Crystal	System	Theory	Remark	Zinc-67 quadrupolar coupling C_Q [MHz]	Quadrupolar asymmetry parameter η<sub>Q</sub>
InGaZnO<sub>4</sub> with an amorphous structure	Zn atom (with a share of the trapped electrons; neighbours O at 2.10, 2.12, 2.15 and 2.20 Å; nearest metal In at 2.86 Å; 2.15 Å from the defect) at an O vacancy holding one H (charge -1; as H on metal; the missing O was bonded to 1 In, 1 Ga and 1 Zn; nearest metals In at 1.9 Å, Ga at 2.1 Å, Zn at 2.1 Å, Ga at 2.8 Å and Ga at 3.2 Å)	LAK on r2SCAN geometries	such values missed their lab check; a learned potential made the glass; it may ionize in a larger cell; metals trap two of the electrons, and in HSE06 such forms are almost never as stable as charge +1	12.7	0.24